Calculations on Pt2Ni (Immm) (spins ferromagnetic) with r2SCAN-L yield an electronic DOS in a window of about ±0.4 eV centered on the Fermi energy of 1.339 states/eV per atom, a spin polarization around the Fermi energy of -36.28 % and a max. atomic spin moment m_s of 0.830 μB.
Calculations on Ni2SSe2 (R-3m) (at 3 GPa) with r2SCAN+rVV10 yield an electronic DOS in a window of about ±0.2 eV centered on the Fermi energy of 0.589 states/eV per atom.
With PBEsol, we obtain for dibarium trisilicate (P21) (+0.75% isotropic strain within the (001) plane) (remark: without LO-TO splitting) a highest Γ-point phonon frequency of 1130 1/cm.
Calculations on molybdenum(IV) selenide (P-6m2) with LDA yield a strong optical absorption onset E_onset at 10 μm⁻¹ of 1.773 eV, a 589 nm reflectivity of 44.81 %, a RI at 589 nm of 4.864, an optical extinction coefficient at a wavelength of 589 nm of 0.932, a RI at 193 nm of 1.137 and an optical extinction coefficient at a wavelength of 193 nm of 2.183. In experiments on MoSe2 (2H, P63/mmc), the refractive index is 4.8 (at 630 nm, Kramers-Kronig reflectivity).
Calculations on NaSr2Fe2N3 (C2/c) (-4.5% axial strain in the [100] direction) with r2SCAN yield a theoretical direct gap E_g,dir of 0.985 eV.
Calculations on Mo4CrMn3 (P4/mmm) with PET-OMat-S (machine-learned potential) yield a bulk modulus B of 205 GPa.
Calculations on InAlB2N4 (I-42m) with TASK yield an electron band mass of 0.35 m_0.
With r2SCAN, we obtain for G-phase MnAl12 (at 20 GPa) a cell parameter a of 7.054 Å, a mass density of 3.583 g/cm3, an average nearest-neighbor distance of 2.529 Å, a shortest Al–neighbor distance in the first coordination shell of 2.529 Å, a d_max from Al to its first coordination shell of 2.703 Å and a volumetric change of -13.59 %. In the lab, MnAl12 (1/0 cubic approximant, Im-3) at ambient pressure shows a = 7.5 Å.